Calculations on the (11-20) surface of TlYS2 [R-3m] (5.9 Å film) with DFT-r2SCAN yield a CBM depth below vacuum of 3.1 eV.
Calculations on the (110) face of magnesium oxide (MgO) (7.5 Å thick film) with HSE06@PBE yield a CBM depth below vacuum of 2.5 eV. Experimentally, MgO (Fm-3m) has an electron affinity of 1 eV.
With DFT (LDA), we obtain for the (11-20) face of cadmium germanium phosphide (CdGeP2) [R3m, No. 160] (4.0 Å thick film) a CBM depth below vacuum of 4.5 eV. As measured, CdGeP2 (chalcopyrite, I-42d) has an electron affinity of 3.98 eV.
Calculations on the (100) face of ordered ZnS0.2Se0.8 [I-4m2, No. 119] (4.0 Å thick film) with DFT-PBEsol yield a CBM depth below vacuum of 3.3 eV.
With DFT (LDA), we obtain for the (100) face of ordered Cd0.2Zn0.8S [I-4m2, No. 119] (3.9 Å thick film) a CBM depth below vacuum of 3.6 eV.
With HSE06@PBE, we obtain for an ultrathin sheet of MgCd2Cl6 [P-31m, No. 162] (1L nanosheet) a CBM depth below vacuum of 3.4 eV.
With HSE06@PBE, we obtain for an ultrathin sheet of rhombohedral bismuth triiodide [R-3, No. 148] (1L nanosheet) a CBM depth below vacuum of 3.7 eV.
With HSE06@PBE, we obtain for the (111) face of antifluorite rubidium sulfide (9.0 Å thick film) a CBM depth below vacuum of 1.0 eV.
With PBE0@PBE, we obtain for an ultrathin sheet of ordered GeTe0.25S0.75 a CBM depth below vacuum of 2.7 eV.
With DFT-PBE, we obtain for the (11-20) face of TiSiC2 [R3m, No. 160] (6.3 Å thick film) a CBM depth below vacuum of 3.2 eV.
Calculations on the (0001) face of ilmenite-type zinc metastannate (14.3 Å thick film) with DFT-PBE yield a CBM depth below vacuum of 5.2 eV.
Calculations on a sheet of ZnPS3 [C2/m] (1 layer) with PBE+D3(BJ) yield a CBM depth below vacuum of 3.7 eV.
With rev-vdW-DF2, we obtain for a sheet of 1T-HfSe2 [P-3m1] (1 layer) a CBM depth below vacuum of 5.1 eV.
With DFT-PBE, we obtain for the (001) face of BaLa2ZrO6 [P2_1/c, No. 14] (6.0 Å thick film) a CBM depth below vacuum of 1.3 eV.
Calculations on an ultrathin sheet of antimony telluride (Sb2Te3) [R-3m, No. 166] (2-layer) with rSCAN yield a CBM depth below vacuum of 4.2 eV.
Calculations on the (010) face of PbSn3O8 [Cmmm, No. 65] (6.9 Å thick film) with DFT-PBE yield a CBM depth below vacuum of 7.0 eV.